Calculated properties

VRh2Sn (I4/mmm), +1% biaxial strain in the (001) plane by DFT-PBEsol => magnetic moment 0.31 μB per atom
As2Ga3Sb (P3m1) by PET-OMat-S (machine-learned potential) => formation energy -0.24 eV per atom